Calculated properties

Task: estimate the r2SCAN result for an In atom (with a share of the trapped electrons; neighbours O at 2.11, 2.12, 2.15 and 2.42 Å; nearest metal Zn at 2.73 Å; 1.71 Å from the defect) at an O vacancy (charge 0; the missing O was bonded to 2 In and 2 Zn; nearest metals In at 1.7 Å, Zn at 1.9 Å, In at 2.1 Å, Zn at 2.1 Å and Ga at 3.4 Å) in low-density a-InGaZnO₄ model with ρ = 5.24 g·cm⁻³ (remark: not checked against measurements; a learned potential made the glass; with the core hole its sign may differ).
Answer: ΔEB(In 1s, initial state) with respect to the pristine-film In average -0.16 eV and initial-state contribution to the In 1s binding energy shift, referenced to the same atom with no defect present 0.20 eV